PBEsol on HSE06+D3(BJ) geometries run on amorphous HfO₂/monolayer WS₂ stack, O dangling bond (backed by two Hf) (charge -1; 1.2 Å into the amorphous HfO2 from the interface; nearest its centre are O at 0.0 Å, Hf at 2.0 Å and Hf at 2.0 Å) in a stack (remark: atoms' shifts narrowly missed their lab check; one small model of the interface) finished: initial-state Hf 4f XPS shift produced by the defect at a single atomic site 3.8 Å from its center = -0.23 eV, initial-state O 1s XPS shift produced by the defect at a single atomic site 3.9 Å from its center = -0.31 eV